Computed values

crystal  symmetry  theory  elastic shear modulus [GPa]  tensile modulus [GPa]  Poisson's ratio (μ)  density [g cm⁻³]  incompressibility K [GPa]  universal elastic anisotropy index
Mg-Ti-Rh compound Mg2TiRh3  No. 123  r2SCAN  75.4  194  0.28  7.63  149  0.04